{"compound": "Si: the Si(001) surface with 1 P and 2 H added, and 2 Si removed, structure 6c5f7c", "method": "PBEsol", "energy from the start [eV]": -0.28}
{"compound": "HfO2: monoclinic HfO2 with 3 O added, in charge state −2, structure 481c8d", "method": "PBEsol", "energy from the start [eV]": 1.08}